{"formula": "Ga2Ti5N3", "sg": "R-3m", "case": "neutral vacancy on the N sublattice (VN)", "xc": "r²SCAN", "net moment change per monovacancy (ΔM_vac) [μ_B]": 0.00}